Calculated properties

a free-standing (112) film of 8 cation layers cut from tetragonal (P42/nmc) Hf0.5Zr0.5O2, indexed on a 3.6 × 3.6 × 5.2 Å cell, Hf and Zr in alternate planes, with 1 H2O taken up on each face per 37 Å² cell
functional: r²SCAN on r²SCAN+rVV10 geometries
remark: not checked against measurements; it may have no barrier to the lower form; only metastable
energy relative to the bulk monoclinic (P21/c) phase and free H2O at 0 K: 308.9 meV per cation

m-ZrO2 (011) slab in vacuum (P21/c, 8 cation layers), with 4 adsorbed H2O per face in a 38 Å² surface unit cell
functional: one-shot HSE06 on r²SCAN+rVV10 orbitals and geometries
remark: not checked against measurements
energy relative to the bulk monoclinic (P21/c) phase and free H2O at 0 K: -112.3 meV per cation

slab model of the tetragonal HfO2 (101) surface (P42/nmc, free-standing, 5 cation layers), reference cell for hkl: 3.6 × 3.6 × 5.2 Å, adsorbate loading per face: 1 H2O per 45 Å²
functional: LDA on r²SCAN+rVV10 geometries
remark: not checked against measurements
energy relative to the bulk monoclinic (P21/c) phase and free H2O at 0 K: 316.6 meV per cation
energy of the crystal that it was cut from relative to the bulk monoclinic (P21/c) phase: 114.6 meV per cation